wurtzite AlN (P63mc), Li on Al's site next to Mg on Al's site, charge -1, spin 1, about Cs symmetry, nucleus: Al with 4 N at 1.84 to 1.90 Å, 3.87 Å from the atom with the most spin, mean of 2 alike / PBEsol on HSE06 geometries (remark: the isotropic part lacks core polarization) / isotropic ²⁷Al HFCC -10.2 MHz / axial part b of the aluminum-27 hyperfine interaction (A∥ = A_iso + 2b) 0.38 MHz
corundum (aluminum oxide), complex of Hf on the Al site and Ga on the Al site, charge 0, spin 1/2, about C3 symmetry, nucleus: Al with 6 O at 1.80 to 2.00 Å, 3.79 Å from the atom with the most spin, mean of 3 alike / DFT-HSE06 (remark: this charge is never the stable one; the isotropic part lacks core polarization) / isotropic ²⁷Al HFCC 11.4 MHz / axial part b of the aluminum-27 hyperfine interaction (A∥ = A_iso + 2b) 0.79 MHz